compound; system; theory; remark; charge state of lowest formation energy with EF at the silicon valence band edge [e]; equilibrium defect charge for the Fermi level at EC of Si [e]
a Si dangling bond (backed by two Si and one O) near the interface of HfO2/nitrided SiO2 on Si(001); 0.4 Å into the Si from interface 1, the upper (001) face of Si against SiO2; DFT-r2SCAN; "one site in one model; shallow levels aren't counted"; 1; 0.00
nitrided SiO2 on Si(110); Si dangling bond (backed by three Si, a centre of the Pb family) near the interface, 0.8 Å into the Si from interface 1; TASK; "one site in one model; shallow levels aren't counted"; 0.00; -1
Si4O5N2/Si(001); Si dangling bond (backed by three Si, a model of the Pb1 centre) near the interface, 1.1 Å on the silicon side of interface no. 2; HISS; "one site in one model; shallow levels aren't counted"; 1; 0.00